According to r2SCAN+rVV10, In3SbS6 in P21/m has a density ρ of 4.75 g/cm³, an energy above the convex hull of competing phases of 32 meV/atom and a cohesive energy of the solid of 3.53 eV atom⁻¹. According to r²SCAN, CaAgSn in Pnma has an E_form of -0.5 eV atom⁻¹. At the r2SCAN, with independent particles level, MoOs2 in C2/m shows an extinction coefficient κ of the film at a wavelength of 193 nm of 3.10, a 193 nm refractive index (RI) of the film of 1.12 and an absorber thickness for OD = 3 at λ = 193 nm of 35 nm. At the r²SCAN level, the (001) surface of Ti4ON in P2/m shows a γ_surf of 2.2 J m⁻². According to r²SCAN, Sc2WO6 in P42/mnm has an incompressibility of 201 GPa. According to r2SCAN+rVV10, ordered Mg0.5Zn0.5Te0.5S0.5 in R3m has a net magnetic moment μ of 0.0 μ_B/atom. According to BSE on r2SCAN, Zn2TaN3 in Cmc21 (element: N, site: N1) has a BSE depth of the lowest-energy N K-edge XAS peak below the CBM of -1.3 eV and a linear dichroism in N K-edge XAS of 3.40 Mb. According to r2SCAN+rVV10, cristobalite-like GeSe2 in I-42d has an incompressibility of 23 GPa. At the r2SCAN+U level, Gd4Mo4O11 in Pbam shows an incompressibility of 132 GPa. According to PBEsol, of the electrons alone, at long wavelengths, orthorhombic Bi2WO6 in Pca21 has a refractive index of 2.531 and a n_max − n_min of 0.043. At the PET-OMat, in a cluster expansion on structures that the potential relaxed and DFT didn't level, Tb2Fe3Al in R-3m (pair: Al Fe) shows a fraction of antisite defects at 1000 K (ML potential cluster expansion) of 75 % and an ordering energy from an MLIP-based cluster expansion of 5 meV/atom. At the r²SCAN level, ZnBe2Se3 in Cc shows a phononic thermal conductivity κph parallel to the crystallographic a axis at 300 K from the BTE at the r2SCAN level of 20.08 W/m-K, a κL along b at 300 K (r2SCAN, phonon BTE) of 17.50 W/m-K, a r2SCAN BTE lattice thermal conductivity along c at 300 K of 20.29 W/m-K, a phonon MFP at 50% of cumulative κL at 300 K from the Boltzmann transport equation with r2SCAN of 200.6 nm, an isotopically pure average lattice thermal conductivity at 300 K (r2SCAN, BTE) of 20.90 W/m-K and a Γ_4ph/Γ_total of heat-carrying phonons at 300 K (r2SCAN, BTE) of 6.3 %. At the harmonic phonons in HSE06 (with PBEsol+U's Born charges) level, CuMn2O5 in C2/c shows a highest Γ-point phonon frequency without LO-TO splitting (HSE06) of 869 1/cm, a largest imaginary phonon frequency (HSE06, given as negative, 0 if none) of -98 1/cm, a HSE06 frequency of the softest zone-centre optic mode (negative when imaginary) of -98 1/cm, a lowest phonon frequency at cell-doubling wavevectors (HSE06, negative if imaginary) of -95 1/cm and a phonon ω_max (HSE06) of 895 1/cm. According to HSE, AuAsO4 in C2/c has a lattice thermal conductivity κa at 300 K (Boltzmann transport, HSE06 hybrid functional) of 13.32 W/m-K, a lattice contribution to the thermal conductivity along b at 300 K (Boltzmann transport, HSE06 hybrid functional) of 5.18 W/m-K, a lattice part of the thermal conductivity parallel to c at 300 K (Boltzmann transport theory, HSE06 hybrid DFT) of 11.50 W/m-K, a phonon MFP at 50% of cumulative κL at 300 K from the HSE06 Boltzmann transport equation of 49.7 nm, an average isotopically pure lattice thermal conductivity at 300 K (BTE, HSE06) of 9.90 W/m-K and a τ_4ph⁻¹/τ_tot⁻¹ for heat-carrying phonons at T = 300 K (HSE06, Boltzmann equation) of 30.4 %. At the r²SCAN level, Co2AlSi in Fm-3m shows an average volume per atom of 11 A^3/atom. In experiments on LiCN (Pnma), the density is 1.075 g/cm³ (298 K). According to r²SCAN, LiCN in Pnma has a density ρ of 1.05 g/cm³, an energy above the convex hull of competing phases of 308 meV/atom and a cohesive energy of the solid of 4.99 eV atom⁻¹.